Simulation summary

We ran HSE06 on a H<sub>i</sub>-V<sub>O</sub> pair in monoclinic hafnium oxide (charge -2, spin 1/2, on the O site with 4 Hf at a mean 2.20 Å, about C1 symmetry, nucleus: O with 4 Hf at 2.11 to 2.27 Å, 2.27 Å from the atom with the most spin) and found that its ¹⁷O HFC principal value A<sub>ii</sub> (lowest in magnitude) is -2.93 MHz, its intermediate-magnitude principal value of the ¹⁷O hyperfine tensor is -3.34 MHz, its largest-magnitude principal value of the ¹⁷O hyperfine tensor is -11.8 MHz and its core-polarisation term of the isotropic ¹⁷O HFCC is 1.43 MHz.
When a P<sub>Si</sub>-Ga<sub>Si</sub> pair in α-quartz silica [P3<sub>2</sub>21, No. 154] (charge -1, spin 1/2, about C1 symmetry, nucleus: O with 2 Si at 1.62 Å, 4.13 Å from the atom with the most spin) is calculated with HSE06 (remark: this charge is never the stable one), the ¹⁷O HFC principal value A<sub>ii</sub> (lowest in magnitude) is -3.77 MHz, the intermediate-magnitude principal value of the ¹⁷O hyperfine tensor is -3.87 MHz, the largest-magnitude principal value of the ¹⁷O hyperfine tensor is -9.11 MHz and the core-polarisation term of the isotropic ¹⁷O HFCC is 1.24 MHz.
We ran HSE06 on the N<sub>O</sub> defect in theta-alumina [C2/m, No. 12] (charge +2, spin 1/2, on the O site with 3 Al at a mean 1.83 Å, about C1 symmetry, nucleus: O with 3 Al at 1.76 to 1.87 Å, 2.56 Å from the atom with the most spin) and found that its ¹⁷O HFC principal value A<sub>ii</sub> (lowest in magnitude) is -2.79 MHz, its intermediate-magnitude principal value of the ¹⁷O hyperfine tensor is -2.85 MHz, its largest-magnitude principal value of the ¹⁷O hyperfine tensor is -16.8 MHz and its core-polarisation term of the isotropic ¹⁷O HFCC is 3.40 MHz.